Computed values

With TM, we obtain for BaSr5N3H3 [P31m] (remark: doubtful: it includes the strain energy of another functional's geometry) an energy of mixing from Ba2NH and Sr2NH in the P-3m1 structure of 1.105 meV/atom.

With TM, we obtain for Ba4Sr2N3H3 [C2/m] (remark: doubtful: it includes the strain energy of another functional's geometry) an energy of mixing from Ba2NH and Sr2NH in the P-3m1 structure of 2.504 meV/atom.

With optB88-vdW, we obtain for BaSrNH [Cm] (remark: doubtful: it includes the strain energy of another functional's geometry) an energy of mixing from Ba2NH and Sr2NH in the P-3m1 structure of 6.248 meV/atom.